Formula; Symmetry; Functional; Density of states N(E) averaged over approximately EF ± 0.4 eV [states/eV per atom]; Largest normal-mode wavenumber at the simulation cell's Brillouin-zone center [cm^-1]
orthorhombic Ir₂PdPtO₈; Immm, No. 71; GGA-PBEsol; 0.613; 753.5